First-principles data

- the reaction CH3C(O)CHC(CH2)O* → CH3CCHC(CH2)O* + O* on Al/Cu-terminated θ-CuAl2(101): r2SCAN+rVV10//rev-vdW-DF2 (remark: not checked against measurements) reaction energy (each species adsorbed separately) -0.99 eV
- elementary step NH3* + O* → NH2* + OH* on Ir(100): rev-vdW-DF2 (remark: not checked against measurements) reaction energy (each species adsorbed separately) -0.37 eV